Simulation summary

When the gas-phase reaction Mo(CO)5(OH2) → Mo(CO)5 + H2O is calculated with a collision-limit estimate on r2SCAN-D4//PBE0-D3(BJ) (remark: not checked against measurements), the common logarithm of an upper bound on the high-pressure-limit rate constant in s⁻¹ at 200 °C is 7.5, the common logarithm of an upper bound on the high-pressure-limit rate constant in s⁻¹ at 300 °C is 9.0 and the common logarithm of an upper bound on the high-pressure-limit rate constant in s⁻¹ at 400 °C is 10.1.
We ran a collision-limit estimate on PBE0-D3(BJ) on the gas-phase reaction Hf(iPr)(OMe)3 → Hf(OMe)3 + iPr (remark: not checked against measurements) and found that its common logarithm of an upper bound on the high-pressure-limit rate constant in s⁻¹ at 200 °C is -8.1, its common logarithm of an upper bound on the high-pressure-limit rate constant in s⁻¹ at 300 °C is -3.0 and its common logarithm of an upper bound on the high-pressure-limit rate constant in s⁻¹ at 400 °C is 0.6.
We ran a collision-limit estimate on PBE0-D3(BJ) on the gas-phase reaction GaH2(NHMe) → GaH2 + NHMe (remark: not checked against measurements) and found that its common logarithm of an upper bound on the high-pressure-limit rate constant in s⁻¹ at 200 °C is -19.9, its common logarithm of an upper bound on the high-pressure-limit rate constant in s⁻¹ at 300 °C is -13.2 and its common logarithm of an upper bound on the high-pressure-limit rate constant in s⁻¹ at 400 °C is -8.5.
We ran a collision-limit estimate on ωB97M-V//PBE0-D3(BJ) on the gas-phase reaction B2H6 → 2 BH3 (remark: not checked against measurements) and found that its common logarithm of an upper bound on the high-pressure-limit rate constant in s⁻¹ at 200 °C is -0.8, its common logarithm of an upper bound on the high-pressure-limit rate constant in s⁻¹ at 300 °C is 2.3 and its common logarithm of an upper bound on the high-pressure-limit rate constant in s⁻¹ at 400 °C is 4.6.